At the r²SCAN on r²SCAN+rVV10 geometries level, reacted SiH3Cl (split into SiH3 (on Ge) and Cl (on Ge)) on bare Ge(100), with buckled dimers (p(2×2)) (coverage 0.78 per nm²) (remark: other products may be lower) shows a change in vacuum level on adsorption (after minus before) of 0.20 eV.
At the r²SCAN on r²SCAN+rVV10 geometries level, intact adsorbed Si2Cl6 on β-Si3N4(0001) with 6.0 OH and 6.0 NH per nm² (coverage 0.67 per nm²) (remark: the surface is metastable, as it has a lower form; partly dissociated, with a bond stretched by over 18%; a bond of the surface opens) shows a change in vacuum level on adsorption (after minus before) of 0.31 eV.
According to r²SCAN on r²SCAN+rVV10 geometries, intact adsorbed Hf(MeCp)2Me(OMe) on α-cristobalite SiO2(101) with 2.4 OSiMe3 and 2.4 OH per nm² (coverage 0.61 per nm²) (remark: one of several forms of this termination) has a change in vacuum level on adsorption (after minus before) of 0.17 eV.
At the r²SCAN on r²SCAN+rVV10 geometries level, reacted BH3 (inserted into a surface Si-Si bond) on Cl-covered Si(100)-p(2×1) with all dimers doubly occupied (one Cl per dimer Si) (coverage 0.85 per nm²) (remark: other products may be lower) shows a change in vacuum level on adsorption (after minus before) of -0.11 eV.
According to r²SCAN on r²SCAN+rVV10 geometries, the adsorbed product of the step O-H* + InMe3 → O-InMe2* + CH4 on hydroxylated h-La$_{2}$O$_{3}$(0001) with 10.0 OH nm⁻² (coverage 0.83 per nm²) (remark: one of several forms of this termination; the surface is metastable, as it has a lower form; the product may have lower forms) has a change in vacuum level on adsorption (after minus before) of 0.19 eV.
According to r²SCAN on r²SCAN+rVV10 geometries, the adsorbed product of the step O-H* + ZrCp(NMe2)3 → O-Zr(C5H5)(NMe2)2* + HNMe2 on hydroxyl-terminated monoclinic HfO$_{2}$ ($\bar{1}$11) (terminal OH: 2.3 nm⁻², bridging OH: 2.3 nm⁻², H$_{2}$O: 2.3 nm⁻²) (coverage 0.76 per nm²) (remark: the product may have lower forms) has a change in vacuum level on adsorption (after minus before) of -0.12 eV.
At the r²SCAN on r²SCAN+rVV10 geometries level, intact adsorbed SiMe3(NMe2) on bare InP(110) (coverage 0.68 per nm²) shows a change in vacuum level on adsorption (after minus before) of -0.85 eV.